| Crystal | System | Method | Remark | Result |
|---|---|---|---|---|
| gas-phase dissociation CuCp(CO) → Cu(CO) + Cp | - | r²SCAN-D4//ωB97X-D3(BJ) | not checked against measurements | BDE at 0 K 3.89 eV |
| reaction CH3OH* → CH3* + OH* on Ru(0001) precovered with 1.3 (EtCp) per nm² | cell cross-section 1.59 nm^2 | RPBE//rev-vdW-DF2 | not checked against measurements | ΔE of reaction with adsorbates at infinite separation -0.41 eV |
| non-crystalline In–Ga–Zn oxide with [In]:[Ga]:[Zn] = 1:3:2 | Ga atom (bonded to 4 O; 3.74 Å from the defect) at an O vacancy holding one H (charge -1; as H on metal; the missing O was bonded to 1 In, 1 Ga and 2 Zn; nearest metals Zn at 1.4 Å, Ga at 1.6 Å, Zn at 2.3 Å, In at 2.4 Å and Ga at 3.4 Å) | DFT (r2SCAN) | such values missed their lab check; a learned potential made the glass; it may ionize in a larger cell; metals trap two of the electrons, and in HSE06 such forms are almost never as stable as charge +1 | C_Q (e²qQ/h) of ⁷¹Ga -10.8 MHz; EFG asymmetry parameter η 0.84 |
| reaction Rh(cyclo[CCHCHCHCH])(CO)2* → Rh(CO)2* + cyclo[CCHCHCHCH]* on Si-terminated MnP-type RhSi(011) (axes b < a < c) | - | harmonic transition-state theory on optB88-vdW//rev-vdW-DF2 | the same calculation in rev-vdW-DF2 missed its lab check on barriers | log10 of the forward rate constant in s⁻¹ at 200 °C 7.0; log10 of the forward rate constant in s⁻¹ at 300 °C 8.1; log10 of the forward rate constant in s⁻¹ at 400 °C 8.8; log10(k_rev/s⁻¹) at 300 °C, per site at unit coverages 4.0 |